Simulation summary

At the DFT (PBEsol) level, ordered Sn₀.₅Ge₀.₅ (#186) shows an energy of formation of 0.07 eV per atom. According to rev-vdW-DF2, BiSbTe₃ (#156) (+3% strain applied along the [112̄0] axis) has an energy relative to the unstrained cell of 4.216 meV/atom and a uniaxial stress, positive in tension of 1.302 GPa. According to PET-OMat-S (machine-learned potential), PbSiGe₆ (#38) (+1.6% strain applied along the [010] axis) has a volume of 25.9 Å³ per atom. According to rev-vdW-DF2, ordered W₀.₅Mo₀.₅Se₂ (#164) ((0001) biaxial strain, ε = +3%) has a strain normal to the (0001) plane of -1.365 %. According to PET-MAD-S 1.6+D3(BJ) (machine-learned potential), ordered Mg₀.₂₅Zn₀.₇₅O (#38) (-2.4% strain applied along the [010] axis) has a volume of 11.6 Å³ per atom. According to DFT (PBEsol), perovskite barium zirconium sulfide (#62) ((010) biaxial strain, ε = +3%) has a volume of 25.5 Å³ per atom. According to DFT (PBEsol), MoCr3O8 (P2/m) (-2.4% uniaxial strain along [001]) has a volume of 9.7 Å³ per atom. According to DFT (PBEsol), In₄GaSb₃N₂ (#44) has an energy of formation of 0.07 eV per atom. According to DFT (PBE), Y3TlZnP4 (P-43m) (remark: without LO-TO splitting) has a top optical phonon of 297 cm⁻¹. According to DFT (PBE), ordered WSe₁.₅Te₀.₅ (#164) (shear strain of +1.8% between the [11̄00] and [112̄0] directions) has a calculated band gap of 0.68 eV. In experiments on ZnS (15R, R3m) at ambient pressure, a = 3.82, c = 46.8 Å (hexagonal axes). In experiments on ZnS (phase not stated) at ambient pressure, the density is 4.11 g/cm³. According to DFT (PBEsol), 15R-ZnS (R3m) (at 3 GPa) has a lattice constant a of 3.740 Å, a lattice constant c of 45.92 Å, a density of 4.364 g/cm³, a mean distance to the nearest neighbour of 2.291 Å, a shortest distance from Zn to its first shell of neighbours of 2.290 Å and a longest distance from Zn to its first shell of neighbours of 2.296 Å. At the DFT-LDA level, BaFBr (#216) (external pressure of 4 GPa) shows a lowest optical phonon at the zone centre (negative if imaginary) of 98.95 cm⁻¹.